PBE predicts that the (010) facet of GaIn2P2As [Imm2] (film 6.1 angstroms in thickness) has an ionization energy of 4.88 eV.

PBEsol gives the (11-20) facet of Zn4SSe2Te [P3m1] (film 8.0 angstroms in thickness) an ionization energy of 5.58 eV.

optB88-vdW gives the (100) facet of BaZnOS (barium zinc oxysulfide) [Cmcm] (film 3.9 angstroms in thickness) an ionization energy of 4.55 eV.

PBEsol gives the (11-20) surface of Hg2SSe [P3m1] (4.3 Å film) an ionization energy of 5.55 eV.

HSE06@PBE gives the (11-20) facet of ordered CdS0.5Se0.5 [P3m1] (film 4.3 angstroms in thickness) an ionization energy of 6.67 eV.

r2SCAN+D3(BJ) predicts that the (100) facet of SnRb2O2 [P2_12_12_1] (film 5.9 angstroms in thickness) has an ionization energy of 2.96 eV.

r²SCAN predicts that the (010) surface of GaAlP2 [Pmc21] (20.2 Å film) has an ionization energy of 5.73 eV.

PBE gives the (010) facet of Al2GaInP4 [Cm] (film 7.9 angstroms in thickness) an ionization energy of 5.57 eV.

LDA predicts that a 2D sheet of 2H-tungsten(IV) telluride [P6_3/mmc] (1 layer thick) has an ionization energy of 4.80 eV.

LDA predicts that the (11-20) facet of AlGaInAs3 [P3m1] (film 4.2 angstroms in thickness) has an ionization energy of 5.42 eV.

PBEsol gives the (001) facet of diamond-cubic germanium [Fd-3m] (15.6 Å thick hydrogen-passivated film) an ionization energy of 4.49 eV.

r²SCAN predicts that the (11-20) facet of MoZrN2 [P-6m2] (film 4.5 angstroms in thickness) has an ionization energy of 3.44 eV.

B3LYP predicts that the (100) facet of TiGeO4 [Cmmm] (film 9.6 angstroms in thickness) has an ionization energy of 8.81 eV.

LAK predicts that the (100) facet of orthorhombic zinc monoantimonide [Pbca] (film 9.4 angstroms in thickness) has an ionization energy of 4.95 eV.

LDA predicts that a 2D sheet of WS2 (tungsten(IV) sulfide) has an ionization energy of 6.04 eV.

revPBE+D3(BJ) gives the (100) facet of ordered Ge0.5Si0.5O2 [Pmn2_1] (film 5.6 angstroms in thickness) an ionization energy of 8.07 eV.

HSE06 predicts that the (110) facet of orthorhombic tridymite (silicon(IV) oxide) [C222_1] (film 13.2 angstroms in thickness) has an ionization energy of 7.61 eV. In experiments on SiO2 (amorphous), the ionisation energy is 9.4 eV.

RPBE+D3 gives the (11-20) facet of WZ aluminium arsenide (film 4.0 angstroms in thickness) an ionization energy of 5.64 eV. Experiment gives AlAs (F-43m) an ionisation energy of 6 eV.

r²SCAN predicts that the (001) facet of ordered Si0.5Sn0.5 [Pmma] (18.3 Å thick hydrogen-passivated film) has an ionization energy of 4.36 eV.

LDA predicts that a 2D sheet of AsSbSe2Te [R3m] (3 monolayers) (remark: doubtful) has an ionization energy of 5.31 eV.

r²SCAN predicts that a film with its surfaces parallel to the (010) planes of InScYN3 (thickness t ≈ 7 Å (ordered-cell indices), Bi substitution at the outermost Y sites) has an ionization energy of 3.80 eV.

PBE predicts that the (10-10) facet of GeS2 (germanium disulphide) [P3_221] (film 11.5 angstroms in thickness) has an ionization energy of 6.07 eV.

LDA gives the (110) facet of zinc-blende mercury(II) selenide [F-43m] (film 10.9 angstroms in thickness) an ionization energy of 5.49 eV. Experiment gives HgSe (F-43m) an ionisation energy of 5.8 eV (photoelectric threshold).

PBEsol predicts that the (010) surface of Sr3As4 [Fdd2] (8.9 Å film) has an ionization energy of 3.32 eV.